DFT results

## single Bi adatom at a close-packed step of Ir(100)
r2SCAN+rVV10 results
distance to the nearest Ir atom (at the step's foot): 2.79 Å
Bader charge (at the step's foot): 0.64 e
magnitude of its Hirshfeld spin moment (at the step's foot): 0.00 μB